DFT results

Calculations on AgTaO3 (Pm-3m) with DFT-LDA yield a hole effective mass (harmonic mean over directions) of 1.581 mₑ, a GH of 92.94 GPa, a VRH-averaged elastic modulus E of 246.7 GPa, an elastic constant C11 of 491.8 GPa and an elastic constant C12 of 111.1 GPa.
Calculations on RbMgCuTe₂ (I-4m2) (+1% uniaxial strain along [110]) with HSE06 hybrid DFT (remark: doubtful) yield a hole effective mass (harmonic mean over directions) of 0.579 mₑ.
Calculations on C₄H₁₂CuN₂O₄ (P2₁/c) (at 2 GPa) with HSE06+D3 yield a hole effective mass (harmonic mean over directions) of 4.082 mₑ and a highest spin moment of any atom of 0.691 μB.
Calculations on C₅FeO₅ (C2/c) (at 2 GPa) with HSE06+D3 (remark: doubtful) yield a hole effective mass (harmonic mean over directions) of 5.303 mₑ.
Calculations on AlPS₂Se₂ (P1) with DFT-LDA (remark: doubtful) yield a hole effective mass (harmonic mean over directions) of 0.821 mₑ.
With GGA-PBEsol, we obtain for MgCdZn2S4 (R3m) (+0.75% biaxial strain in the (0001) plane) a hole effective mass (harmonic mean over directions) of 0.495 mₑ, an E_strain of 0.721 meV per atom and a direction-averaged in-plane stress σip (positive for tension) of 0.854 GPa.
With r²SCAN+rVV10, we obtain for PbSiOSe2 (P212121) a hole effective mass (harmonic mean over directions) of 0.958 mₑ.
Calculations on Pb₂Si₃O₈ (C2/m) with r2SCAN meta-GGA (remark: doubtful: it relaxed to a cell whose proportions differ from the given one's by over 8%) yield a hole effective mass (harmonic mean over directions) of 1.818 mₑ.
With GGA-PBEsol, we obtain for CsRbPdH₄ (I-4m2) (remark: doubtful) a hole effective mass (harmonic mean over directions) of 6.389 mₑ.
Calculations on wurtzite ZnO (+1.2% biaxial strain in the (10-10) plane) with r2SCAN meta-GGA yield a hole effective mass (harmonic mean over directions) of 0.596 mₑ, an E_strain of 2.062 meV per atom and a direction-averaged in-plane stress σip (positive for tension) of 2.358 GPa. Experiment gives unstrained ZnO (wurtzite, P63mc) a hole mass of 0.59 m_e (single value).
With AM05, we obtain for Mg₄CoSTe₄ (I-4) a hole effective mass (harmonic mean over directions) of 1.810 mₑ and a highest spin moment of any atom of 2.150 μB.
With r²SCAN+D3(BJ), we obtain for Sb₈Se₅STe₆ (Cm) a hole effective mass (harmonic mean over directions) of 0.626 mₑ.
Calculations on VNO2Cl6 (Cmmm) with r²SCAN+D3(BJ) (remark: doubtful) yield a hole effective mass (harmonic mean over directions) of 2.426 mₑ.
With GGA-PBEsol, we obtain for CdSnP₂ chalcopyrite a hole effective mass (harmonic mean over directions) of 0.088 mₑ.
Calculations on Na3PO4 (Pnma) with GGA-PBEsol (remark: doubtful) yield a hole effective mass (harmonic mean over directions) of 7.136 mₑ.
With r2SCAN meta-GGA, we obtain for Rb₂KCu₃Bi₂ (R-3m) a hole effective mass (harmonic mean over directions) of 0.693 mₑ.